crystal & symmetry & experiment & method & result \\
\hline
Ru-Rh-Ni-Al compound Ru$_2$RhNiAl$_4$ & No. 99 & - & HSE06 & calculated band gap 0.00 eV \\
simple hexagonal tin & - & - & SOGGA & density of states within about 0.2 eV of the Fermi level 0.469 states/eV per atom; mean Fermi velocity 14.72 10⁵ m/s \\
PbSnSSe & No. 25 & - & rVV10 & volume 27.6 Å³/atom \\
PbSn$_4$S$_5$ (lead tin sulfide) & No. 79 & PbSn4S5 (montesite): density 5.66 g/cm³ (natural, massive; species status uncertain) & PBEsol & lattice constant a 9.143 Å; lattice constant c 5.778 Å; density 5.792 g/cm³; mean distance to the nearest neighbour 2.849 Å \\